Simulation summary

| compound | symmetry | experiment | theory | remark | result |
|---|---|---|---|---|---|
| strontium silver plutonium fluoride (SrAg2PuF8) | Pmmm, #47 | - | HSE06 hybrid DFT | - | calculated minimum direct band gap 2.33 eV |
| Bi(HSO4)3 | P6_3, #173 | - | r2SCAN meta-GGA | - | heat of formation -1.32 eV atom⁻¹ |
| γ-brass Rh2Zn11 | - | - | r2SCAN meta-GGA | - | absorption cross section per unit volume of a small sphere in water from 400 to 700 nm 11 μm²/μm³; absorption cross section per unit volume of a small sphere in water from 700 to 1350 nm 5.3 μm²/μm³ |
| RhOsO4 | Cmmm | - | HSE06 hybrid DFT | - | calculated band-gap energy 0.67 eV |
| Ca2ZnGe3 | Pmm2 | - | r2SCAN meta-GGA | - | average interband ε₂ between 800 and 2500 nm 18 |
| intermetallic Mn3Sn | Pm-3n, #223 | - | r2SCAN meta-GGA | - | average Bader charge of Mn 0.27 e; average Bader charge of Sn -0.80 e |
| intermetallic Y4RuSn | C2/c, #15 | - | r2SCAN meta-GGA | - | first-neighbor distance r(Y–Ru) 2.84 Å; first-neighbor distance r(Y–Sn) 3.20 Å |
| antifluorite lithium selenide | - | density 2.83 g/cm³ (fluorite, X-ray) | r2SCAN meta-GGA | - | shear elastic modulus 28.5 GPa; Young's modulus 67.4 GPa; transverse contraction ratio 0.18; ρ_calc 2.88 g/cm³; bulk modulus 35.3 GPa; A_U 0.03 |
| magnesium chromium nitride (Mg6CrN5) | P6_3/mcm, #193 | - | r2SCAN meta-GGA | - | first-neighbor distance r(Cr–N) 1.75 Å; first-neighbor distance r(Mg–N) 2.11 Å |
| Ag3TaS4 | Pmn21 | - | r2SCAN shifted to the HSE06 gap | - | calculated onset energy in excess of the band gap E_g 0.39 eV; lowest photon energy with direct absorption coefficient α_dir ≥ 10 μm⁻¹ 2.92 eV; absorption coefficient at 589 nm from direct transitions 0.00 per μm; ideal solar cell efficiency η (thickness L = 0.5 μm, direct absorption) 6.1 % |
| intermetallic Ti4Rh5Cu | P4/mmm, #123 | - | r2SCAN meta-GGA | - | ε_2 at 3 eV excluding the intraband (Drude) term 24; ε_2 at 5 eV excluding the intraband (Drude) term 12 |
| intermetallic Y3PtAl3 | C2/m, #12 | - | r2SCAN meta-GGA | - | electron occupation of the 4d subshell per yttrium atom 1.9; centroid of the occupied Y 4d PDOS (E_F = 0) -1.73 eV; electron occupation of the 5d subshell per platinum atom 9.0; centroid of the occupied Pt 5d PDOS (E_F = 0) -3.75 eV; electron occupation of the 3p subshell per aluminum atom 2.4; centroid of the occupied Al 3p PDOS (E_F = 0) -2.02 eV |
| MnIn2I4 | P21/m | - | r2SCAN+U+rVV10 | - | energy above hull (E_hull) 55 meV per atom; ρ_calc 4.78 g/cm³; spin-orbit-corrected formation energy per atom -0.589 eV atom⁻¹ |
| La4IrTe2S | P2/m, #10 | - | r2SCAN+rVV10 | - | La 5d PDOS at E_F (states/eV/La atom) 1.02; La 4f PDOS at E_F (states/eV/La atom) 0.10; Ir 5d PDOS at E_F (states/eV/Ir atom) 0.20; Te 5s PDOS at E_F (states/eV/Te atom) 0.010; Te 5p PDOS at E_F (states/eV/Te atom) 0.11; S 3p PDOS at E_F (states/eV/S atom) 0.059 |
| barium platinum gallium silicide (Ba2Pt6GaSi) | R-3m, #166 | - | r2SCAN meta-GGA | - | calculated E_gap with SO coupling 0.00 eV |
| praseodymium promethium nitride (PrPm2N3) | P-3m1, #164 | - | HSE06 hybrid DFT | 4f levels left out | calculated band-gap energy 0.58 eV |